Computed values

According to DFT (LDA), hexagonal GST (P-3m1) (remark: doubtful: the k-mesh, or the interpolation on it, may be too coarse) has an electronic density of states near the Fermi level (within about 0.2 eV) of 0.101 states/eV per atom.